Calculations on RuHf₂B₂ [P4/mbm] with DFT-r2SCAN yield an interband contribution to ε2 at 0.5 eV of 31, an interband contribution to ε2 at 0.75 eV of 27, an interband contribution to ε2 at 1 eV of 22, an interband contribution to ε2 at 1.25 eV of 24, an interband contribution to ε2 at 1.5 eV of 26 and an interband contribution to ε2 at 2 eV of 20.
With DFT-r2SCAN, we obtain for Au₂LaSr [Fm3̄m] an interband contribution to ε2 at 3 eV of 3.0 and an interband contribution to ε2 at 5 eV of 6.2.
Calculations on Co₆HfGe₆ [P6/mmm] with DFT-r2SCAN yield an interband contribution to ε2 at 0.5 eV of 54, an interband contribution to ε2 at 0.75 eV of 31, an interband contribution to ε2 at 1 eV of 28, an interband contribution to ε2 at 1.25 eV of 32, an interband contribution to ε2 at 1.5 eV of 21 and an interband contribution to ε2 at 2 eV of 18.
Calculations on In₃Rh₄Zr₂ [C2/m] with DFT-r2SCAN yield an interband contribution to ε2 at 3 eV of 18 and an interband contribution to ε2 at 5 eV of 9.7.